{"compound": "InGaZnO4 with an amorphous structure", "system": "O atom (bonded to 1 Ga and 2 Zn; 2.48 Å from the defect) at an O vacancy (charge +2; the missing O was bonded to 3 In and 1 Zn; nearest metals Zn at 1.7 Å, In at 2.2 Å, In at 2.3 Å, Ga at 3.1 Å and Ga at 3.3 Å)", "method": "r²SCAN", "remark": "not checked against measurements; a learned potential made the glass; includes a lasting rearrangement of the glass; without the cell's charged background, about 0.2 eV higher per unit of positive charge; with the core hole its sign may differ", "initial-state O 1s binding energy relative to the average for oxygen in the defect-free film [eV]": 0.47, "initial-state chemical shift of the O 1s XPS binding energy from the same atom's defect-free value [eV]": 0.10}